Calculated properties

r2SCAN run on Ag2Al2SSe3 in C2, #5 (remark: doubtful) finished: mh* (harmonic average over directions) = 0.592 m_e
r2SCAN run on Cs3KSc2In2O8 in C2/m, #12 (remark: doubtful) finished: mh* (harmonic average over directions) = 1.040 m_e
r²SCAN+D3(BJ) run on MgWO4 in C2/c, sheet, 2 layers finished: mh* (harmonic average over directions) = 1.034 m_e
r2SCAN run on Al7GaN4P4 in P1, #1 (remark: doubtful) finished: mh* (harmonic average over directions) = 0.481 m_e
TASK run on AuAsO4 in I-4, #82 (remark: doubtful) finished: mh* (harmonic average over directions) = 4.056 m_e
r²SCAN+D4 run on ordered BaS0.25Se0.75 in R-3m, #166 finished: mh* (harmonic average over directions) = 0.564 m_e
r²SCAN+rVV10 run on ZrSn2S4Se2 in C2/m, #12 finished: mh* (harmonic average over directions) = 0.489 m_e
rVV10 run on CaSb2F12 in C2 (remark: doubtful) finished: mh* (harmonic average over directions) = 8.636 m_e